Within RPBE on rescaled r2SCAN geometries, He trapped at a vacancy of Al in NiAl (space group Pm-3m) (He next to 7 Al and 7 Ni, one Ni atom moved from its own site to a site of Al) (remark: not checked against measurements; the lone vacancy reconstructs, with one Ni atom moved from its own site to a site of Al) is found to have a binding energy of interstitial He to the vacancy (positive if they attract, without zero-point energy) of 2.87 eV and a binding energy of interstitial He to the vacancy (positive if they attract, with zero-point energy from r2SCAN) of 2.87 eV.

Within r2SCAN, He at a vacancy trap on the Mo sublattice of Mo3 Si1 (space group Pm-3n) (He next to 2 Mo and 4 Si) (remark: not checked against measurements) is found to have a binding energy of interstitial He to the vacancy (positive if they attract, without zero-point energy) of 4.19 eV and a binding energy of interstitial He to the vacancy (positive if they attract, with zero-point energy) of 4.20 eV.

The He–vacancy complex in Al (space group Fm-3m) (He next to 12 Al) was studied in RPBE on rescaled r2SCAN geometries (remark: not checked against measurements), where its binding energy of interstitial He to the vacancy (positive if they attract, without zero-point energy) equals 2.48 eV and its binding energy of interstitial He to the vacancy (positive if they attract, with zero-point energy from r2SCAN) equals 2.49 eV.